{"formula": "underdense amorphous InGaZnO4 of density 4.75 g/cm³", "case": "O atom (bonded to 1 In and 2 Ga; 2.99 Å from the defect) at interstitial H (charge -1; as H on metal; nearest metals In at 1.9 Å, In at 1.9 Å, Ga at 3.2 Å, Ga at 3.2 Å and Zn at 3.3 Å)", "xc": "HSE06 on r2SCAN geometries", "remark": "such values missed their lab check; a learned potential made the glass; usually not the lowest form at this charge; includes a lasting rearrangement of the glass", "¹⁷O quadrupolar coupling constant C_Q [MHz]": 5.45}